Calculated properties

Calculations on ordered Cd$_{0.2}$Zn$_{0.8}$O (I$\bar{4}$) with MACE-MPA-0 (machine-learned potential) (remark: without LO-TO splitting) yield a highest-frequency Γ mode without LO–TO splitting of 481 cm⁻¹.
Calculations on CsTlO2 (R-3m) with WC (remark: without LO-TO splitting) yield a highest-frequency Γ mode without LO–TO splitting of 399 cm⁻¹.
With DFT (PBEsol), we obtain for Au$_3$Sn$_2$Sb$_2$ (C2/m) (remark: without LO-TO splitting) a highest-frequency Γ mode without LO–TO splitting of 152 cm⁻¹.
With PET-OMat-S (machine-learned potential), we obtain for RhCo4Ga5 (P4/mmm) (remark: without LO-TO splitting) a highest-frequency Γ mode without LO–TO splitting of 247 cm⁻¹.
Calculations on Ta2Ru3IrAl2 (P4mm) with DFT (PBEsol) (remark: without LO-TO splitting) yield a highest-frequency Γ mode without LO–TO splitting of 358 cm⁻¹.
With DFT (PBEsol), we obtain for SrMg$_2$P$_2$O$_8$ (P$\bar{3}$) (remark: without LO-TO splitting) a highest-frequency Γ mode without LO–TO splitting of 1168 cm⁻¹.
With MACE-MPA-0 (machine-learned potential), we obtain for V$_4$WRu (Cmmm) (remark: without LO-TO splitting) a highest-frequency Γ mode without LO–TO splitting of 319 cm⁻¹.
Calculations on Cs3RbK2Sb2 (P3m1) with DFT (PBEsol) (remark: without LO-TO splitting) yield a highest-frequency Γ mode without LO–TO splitting of 117 cm⁻¹.
With PET-OMAD-S+D3(BJ) (machine-learned potential), we obtain for BeZn2S3 (Imm2) (remark: without LO-TO splitting) a highest-frequency Γ mode without LO–TO splitting of 569 cm⁻¹.
With SevenNet-0 (machine-learned potential), we obtain for Fe$_6$SiGe$_2$ (P$\bar{6}$2m) (remark: without LO-TO splitting) a highest-frequency Γ mode without LO–TO splitting of 320 cm⁻¹.
With PET-MAD-S 1.6 (machine-learned potential), we obtain for Mo$_5$Ag (C2/m) (remark: without LO-TO splitting) a highest-frequency Γ mode without LO–TO splitting of 261 cm⁻¹.
With MACE-MPA-0 (machine-learned potential), we obtain for GaTaO4 (C2/m) (remark: without LO-TO splitting) a highest-frequency Γ mode without LO–TO splitting of 893 cm⁻¹.